* BaMg$_{2}$Zn$_{2}$Si$_{3}$ in P$\bar{4}$m2, neutral V$_{\mathrm{Zn}}$, 32-atom cell: GGA-PBEsol average displacement of first-nearest-neighbor atoms away from the defect site 0.073 angstrom, displacement d$_{max}$ of the most displaced host atom 0.178 angstrom
* Li$_{4}$AgCuBi$_{2}$ in R3m, neutral Ag$_{\mathrm{Cu}}$, 32-atom cell: GGA-PBE average displacement of first-nearest-neighbor atoms away from the defect site 0.077 angstrom, displacement d$_{max}$ of the most displaced host atom 0.113 angstrom
* Nb2WVO8 in Cmm2, neutral O vacancy (site 1 of 4), 24-atom cell: GGA-PBEsol (remark: not the ground state) average displacement of first-nearest-neighbor atoms away from the defect site -0.054 angstrom, displacement d$_{max}$ of the most displaced host atom 0.111 angstrom
* lead zirconate titanate 50/50 in Amm2, neutral V$_{\mathrm{O}}$ (next to 1 Zr), 30-atom cell: GGA-PBE average displacement of first-nearest-neighbor atoms away from the defect site 0.353 angstrom, displacement d$_{max}$ of the most displaced host atom 0.635 angstrom
* Ag$_{3}$Au$_{5}$ in I4/mmm, neutral V$_{\mathrm{Ag}}$ (next to 4 Ag and 8 Au), 32-atom cell: GGA-PBEsol average displacement of first-nearest-neighbor atoms away from the defect site -0.038 angstrom, displacement d$_{max}$ of the most displaced host atom 0.078 angstrom
* Cu$_{3}$In$_{2}$GaSe$_{6}$ in P$\bar{4}$m2, neutral V$_{\mathrm{In}}$, 24-atom cell: GGA-PBEsol average displacement of first-nearest-neighbor atoms away from the defect site -0.194 angstrom, displacement d$_{max}$ of the most displaced host atom 0.213 angstrom
* Ga$_{4}$TeSe$_{2}$S in P3m1, neutral Te$_{\mathrm{Se}}$ (site 1 of 2), 32-atom cell: PBE+D3(BJ) average displacement of first-nearest-neighbor atoms away from the defect site 0.054 angstrom, displacement d$_{max}$ of the most displaced host atom 0.056 angstrom
* Sc$_{2}$InN$_{3}$ in P$\bar{3}$m1, neutral V$_{\mathrm{Sc}}$, 24-atom cell: GGA-PBE average displacement of first-nearest-neighbor atoms away from the defect site 0.134 angstrom, displacement d$_{max}$ of the most displaced host atom 0.136 angstrom
* TiSnO$_{4}$ in Pmn2$_{1}$, neutral V$_{\mathrm{O}}$ (next to 2 Sn and 1 Ti), 24-atom cell: GGA-PBEsol average displacement of first-nearest-neighbor atoms away from the defect site -0.008 angstrom, displacement d$_{max}$ of the most displaced host atom 0.185 angstrom
* AlGaO3 in R32, neutral Al vacancy, 40-atom cell: GGA-PBEsol average displacement of first-nearest-neighbor atoms away from the defect site 0.173 angstrom, displacement d$_{max}$ of the most displaced host atom 0.216 angstrom
* ordered Ge$_{2.5}$Si$_{0.5}$N$_{4}$ in I$\bar{4}$, neutral V$_{\mathrm{Ge}}$ (site 1 of 2), 28-atom cell: GGA-PBE average displacement of first-nearest-neighbor atoms away from the defect site 0.048 angstrom, displacement d$_{max}$ of the most displaced host atom 0.146 angstrom
* Bi$_{2}$Sb$_{2}$STe$_{5}$ in P1, neutral V$_{\mathrm{Te}}$ (site 5 of 5), 30-atom cell: GGA-PBEsol average displacement of first-nearest-neighbor atoms away from the defect site -0.145 angstrom, displacement d$_{max}$ of the most displaced host atom 0.356 angstrom
* AsSb$_{3}$Se$_{3}$Te$_{3}$ in Cm, neutral As$_{\mathrm{Sb}}$ (site 3 of 3), 30-atom cell: PBE+D3(BJ) average displacement of first-nearest-neighbor atoms away from the defect site -0.089 angstrom, displacement d$_{max}$ of the most displaced host atom 0.115 angstrom
* TaNbW2 in P2/m, neutral Nb-on-W antisite, 32-atom cell: GGA-PBEsol average displacement of first-nearest-neighbor atoms away from the defect site 0.021 angstrom, displacement d$_{max}$ of the most displaced host atom 0.026 angstrom
* Ge$_{2}$ZrTiO$_{8}$ in C222, neutral V$_{\mathrm{O}}$ (next to 2 Ge, 2 O and 1 Ti), 36-atom cell: GGA-PBEsol average displacement of first-nearest-neighbor atoms away from the defect site 0.054 angstrom, displacement d$_{max}$ of the most displaced host atom 0.479 angstrom
* MgCdSSe in P3m1, neutral V$_{\mathrm{Cd}}$, 36-atom cell: GGA-PBEsol average displacement of first-nearest-neighbor atoms away from the defect site -0.026 angstrom, displacement d$_{max}$ of the most displaced host atom 0.095 angstrom
* InGaAsBi in R3m, neutral Bi vacancy, 28-atom cell: GGA-PBE average displacement of first-nearest-neighbor atoms away from the defect site -0.306 angstrom, displacement d$_{max}$ of the most displaced host atom 0.629 angstrom
* CoNiCu in P3m1, neutral Co$_{\mathrm{Cu}}$, 27-atom cell: DFT-LDA average displacement of first-nearest-neighbor atoms away from the defect site -0.015 angstrom, displacement d$_{max}$ of the most displaced host atom 0.034 angstrom
* HfZr$_{3}$CN$_{3}$ in R3m, neutral Zr$_{\mathrm{Hf}}$, 32-atom cell: GGA-PBEsol average displacement of first-nearest-neighbor atoms away from the defect site 0.034 angstrom, displacement d$_{max}$ of the most displaced host atom 0.038 angstrom
* NbSSe in P$\bar{6}$m2, neutral V$_{\mathrm{Nb}}$ (site 3 of 3), 36-atom cell: PBE+D3(BJ) average displacement of first-nearest-neighbor atoms away from the defect site -0.082 angstrom, displacement d$_{max}$ of the most displaced host atom 0.083 angstrom
* Cd2Ta2O7 in Fd-3m, neutral O vacancy (4-fold site), 44-atom cell: GGA-PBE average displacement of first-nearest-neighbor atoms away from the defect site -0.014 angstrom, displacement d$_{max}$ of the most displaced host atom 0.021 angstrom
* MoTaTe$_{4}$ in P$\bar{6}$m2, neutral V$_{\mathrm{Te}}$ (next to 3 Mo), 24-atom cell: rev-vdW-DF2 average displacement of first-nearest-neighbor atoms away from the defect site -0.049 angstrom
* Ag$_{2}$In$_{3}$ in P$\bar{3}$m1, neutral V$_{\mathrm{In}}$ (11-fold site), 30-atom cell: GGA-PBEsol average displacement of first-nearest-neighbor atoms away from the defect site -0.088 angstrom, displacement d$_{max}$ of the most displaced host atom 0.285 angstrom
* PtCuAl$_{2}$ in P4/mmm, neutral V$_{\mathrm{Pt}}$, 32-atom cell: GGA-PBEsol average displacement of first-nearest-neighbor atoms away from the defect site -0.022 angstrom, displacement d$_{max}$ of the most displaced host atom 0.199 angstrom